First-principles data

Crystal  System  Method  Remark  Spacing between the facing atomic planes of layers 1 and 2 (from the bottom) [Å]  Spacing between the facing atomic planes of layers 2 and 3 (from the bottom) [Å]  Spacing between the facing atomic planes of layers 3 and 4 (from the bottom) [Å]  Spacing between the facing atomic planes of layers 4 and 5 (from the bottom) [Å]
a 5-layer stack of MoS2 in AbA BcB AbA BcB AbA stacking  sites lettered from the bottom, anions in capitals  LDA  not checked against measurements  2.889  2.900  2.900  2.889